DFT results

Crystal	Space group	Case	Theory	Heat of solution of Sn [eV]	Heat of solution of Sn at saturation [eV]	Change of volume by one atom of Sn [Å³]
Hf6N5	C2/m	dilute Sn solute	r²SCAN	5.16	5.71	5.2